According to DFT-PBEsol, NiAs-type CuSn (uniaxial strain ∥ [0001]: -1.5%) has an avg. transverse strain ε<sub>T</sub> of 0.403 %.

According to DFT-PBEsol, AlGa<sub>3</sub>N<sub>4</sub> in #156 (uniaxial strain ∥ [0001]: -0.8%) has an avg. transverse strain ε<sub>T</sub> of 0.162 %.

According to DFT-PBEsol, AlGa<sub>2</sub>N<sub>3</sub> in #156 (uniaxial strain ∥ [0001]: +1.6%) has an avg. transverse strain ε<sub>T</sub> of -0.259 %.

According to DFT-PBEsol, AlGaZn<sub>3</sub>O<sub>6</sub> in #160 (uniaxial strain ∥ [0001]: +1.5%) has an avg. transverse strain ε<sub>T</sub> of -0.394 %.

At the DFT-PBEsol level, manganese selenide in #194 (uniaxial strain ∥ [0001]: +1%) shows an avg. transverse strain ε<sub>T</sub> of -0.296 %.

At the DFT-PBE level, A-lanthanum oxide (uniaxial strain ∥ [0001]: +1%) shows an avg. transverse strain ε<sub>T</sub> of -0.243 %.

At the DFT-PBEsol level, Li2F in P-3m1 (+1.6% uniaxial strain along [11-20]) shows an avg. transverse strain ε<sub>T</sub> of -0.253 %.

At the rev-vdW-DF2 level, MoWNb<sub>2</sub>S<sub>8</sub> in #187 (uniaxial strain ∥ [11-20]: +0.5%) shows an avg. transverse strain ε<sub>T</sub> of -0.085 %.

According to PBE+D3(BJ), MoWS<sub>2</sub>Se<sub>2</sub> in #187 (uniaxial strain ∥ [1-100]: +1%) has an avg. transverse strain ε<sub>T</sub> of -0.171 %.

According to DFT-PBE, GaIn<sub>3</sub>P<sub>4</sub> in #160 (uniaxial strain ∥ [0001]: +1%) has an avg. transverse strain ε<sub>T</sub> of -0.209 %.

At the DFT-PBE level, MnOsPtGa in R3m (+3% uniaxial strain along [0001]) shows an avg. transverse strain ε<sub>T</sub> of -0.770 %.

At the DFT-r2SCAN level, PbAu<sub>2</sub>Ca<sub>2</sub> in #127 (uniaxial strain ∥ [110]: -1%) shows an avg. transverse strain ε<sub>T</sub> of 0.324 %.

At the DFT-PBE level, tetragonal barium titanate in #99 (uniaxial strain ∥ [001]: -3%) shows an avg. transverse strain ε<sub>T</sub> of 0.662 %.

According to DFT-PBE, GaInO<sub>3</sub> in #148 (uniaxial strain ∥ [11-20]: -1.5%) has an avg. transverse strain ε<sub>T</sub> of 0.519 %.

At the DFT-PBE level, CrSr<sub>3</sub>N<sub>3</sub> in #176 (uniaxial strain ∥ [1-100]: +1%) shows an avg. transverse strain ε<sub>T</sub> of -0.155 %.

At the DFT-PBE level, GaHg<sub>2</sub>Ni<sub>3</sub> in #123 (uniaxial strain ∥ [110]: +0.75%) shows an avg. transverse strain ε<sub>T</sub> of -0.283 %.